{"formula": "O3 adsorbed on Ru(0001) precovered with 0.6 cymene per nm²", "case": "1.59 nm² cell, cymene: p-cymene", "xc": "rev-vdW-DF2", "remark": "includes a transfer of charge that depends on the cell, and is probably overstated; an adsorbed state may be short-lived; only a state on top of the layer, and a chemisorbed one may have been missed; it may split as it lands", "maximum O–O bond distance in the adsorbate [Å]": 1.32}